First-principles data

- La2BiTe (space group I41/amd), neutral Bi-on-Te antisite, calculated in a cell of 32 atoms: r2SCAN+SOC density of states within about 0.4 eV of the Fermi level 0.469 states/eV per atom
- alpha-cobalt (space group P63/mmc), substitutional Ge dopant, doped with 6.25% germanium: GGA-PBEsol density of states within about 0.4 eV of the Fermi level 1.010 states/eV per atom, spin polarisation near the Fermi level -43.44 %, net spin moment of the cell 22.11 μB, largest spin moment on one atom 1.607 μB
- SrRuSi3 (space group I4mm), Al substituting for Si (4-fold site), 1 in 27: GGA-PBEsol density of states within about 0.4 eV of the Fermi level 0.494 states/eV per atom
- Hf4RhCu (space group P4/mmm), neutral Rh-on-Hf antisite (next to 9 Hf and 4 Rh), 24-atom cell: HSE density of states within about 0.4 eV of the Fermi level 0.533 states/eV per atom
- Mn2Co3Ga (space group P-3m1), neutral Mn-on-Co antisite (next to 3 Ga and 5 Mn), calculated in a cell of 36 atoms: r²SCAN density of states within about 0.4 eV of the Fermi level 0.763 states/eV per atom, spin polarisation near the Fermi level 24.09 %, net spin moment of the cell 54.19 μB, largest spin moment on one atom 3.369 μB
- FrGaP (space group Immm), neutral missing Fr atom, calculated in a cell of 30 atoms: GGA-PBEsol density of states within about 0.4 eV of the Fermi level 0.230 states/eV per atom
- MgZr6N (space group P-1): GGA-PBEsol density of states within about 0.4 eV of the Fermi level 0.983 states/eV per atom
- molybdenum diphosphide (MoP2) (space group Cmc21), Ag on the Mo site, doped with 25% silver: PBEsol+SOC density of states within about 0.4 eV of the Fermi level 0.338 states/eV per atom